calcium bismuth palladium oxide Ca₂BiPdO₆ in P2₁/c, no. 14
functional: r²SCAN
Bi quadrupolar coupling magnitude: 60.4 MHz
highest nuclear quadrupole resonance frequency of bismuth: 9.83 MHz

V4Ru5Cu in P4/mmm
functional: r²SCAN
real part of the dielectric function at 633 nm: 11
imaginary part of the dielectric constant at a wavelength of 633 nm: 45

SbTe₂Se₆ in C2/m, no. 12
functional: r2SCAN+rVV10
plasma energy ħω_p: 1.99 eV
v_F,rms: 3.77 ×10⁵ m/s
product of resistivity and mean free path: 49.4 ×10⁻¹⁶ Ω m²
lowest free-carrier plasma energy: 1.58 eV
largest principal plasma frequency: 2.21 eV
electrical resistivity times electron mean free path (ρ·λ) for transport along the best axis: 40.3 ×10⁻¹⁶ Ω m²

barium calcium germanide BaCa₂Ge₂ in P2₁/m, no. 11
functional: r²SCAN
5d-projected local density of states at the Fermi level per eV per barium atom: 0.15
3d-projected local density of states at the Fermi level per eV per calcium atom: 0.12
4s-projected local density of states at the Fermi level per eV per germanium atom: 0.020
4p-projected local density of states at the Fermi level per eV per germanium atom: 0.40

ordered Ba₀.₅Sr₁.₅Pt in C2/m, no. 12
functional: r2SCAN+rVV10
average Bader volume per Ba atom: 38.3 Å³
average Bader volume per Sr atom: 34.4 Å³
average Bader volume per Pt atom: 47.3 Å³

HgZnS2 in I-42d
functional: HSE
computed E_g^dir: 1.62 eV
computed E_g (with SOC): 1.62 eV
computed minimum direct band gap with spin-orbit coupling: 1.62 eV

potassium thallium sulfide KTl₂S₂ in R-3m, no. 166
functional: r2SCAN+rVV10
shortest Tl–S bond length: 2.76 angstrom
shortest K–S bond length: 3.16 angstrom

FrCuUS3 in Cmcm
functional: r2SCAN+rVV10
average QTAIM charge of Fr: 0.82 e
average QTAIM charge of Cu: 0.46 e
average QTAIM charge of U: 2.05 e
average QTAIM charge of S: -1.11 e

RbPuVS4 in P21/m
functional: r2SCAN+rVV10
computed band gap: 0.19 eV

ordered Ba₀.₂₅Ca₀.₇₅Br₂ in R-3m, no. 166
functional: r2SCAN+rVV10
m_h (∥ ab): 2.0 m₀
hole effective mass along [001]: 0.69 m₀

Tl2PbRh2O6 in C2/m
functional: HSE
computed band gap: 1.79 eV

Bi₄SiTe₇ in P-3m1, no. 164
functional: r2SCAN+rVV10
average QTAIM charge of Bi: 0.75 e
average QTAIM charge of Si: 0.47 e
average QTAIM charge of Te: -0.50 e

lanthanum nickel silicide La₃Ni₂Si₃ in Cmcm, no. 63
functional: r²SCAN
electric field gradient (EFG) V_zz at nickel nuclei: 6.87 ×10²¹ V/m²
nickel electric field gradient (EFG) asymmetry parameter: 0.03
Ni quadrupolar coupling magnitude: 26.9 MHz
highest nuclear quadrupole resonance frequency of nickel: 13.5 MHz

Ba₈Sb₄OF₂ in I4/mmm, no. 139
functional: r2SCAN+rVV10 shifted to the HSE06 gap
static refractive index n(0): 2.68
high-frequency dielectric constant ε_∞: 7.20
589 nm refractive index: 3.10
double refraction at long wavelengths: 0.079
birefringence Δn at 589 nm: 0.052
direct absorption edge (α = 1 μm⁻¹): 1.40 eV

TiSeS in P21/m
functional: r2SCAN+rVV10
Im ε_inter at ħω = 3 eV: 6.3
Im ε_inter at ħω = 5 eV: 9.1

Ca-Pt-Ga-Sn compound Ca₂Pt₂Ga₃Sn in Cm, no. 8
functional: r²SCAN
average QTAIM charge of Ca: 1.39 e
average QTAIM charge of Pt: -1.57 e
average QTAIM charge of Ga: 0.11 e
average QTAIM charge of Sn: 0.03 e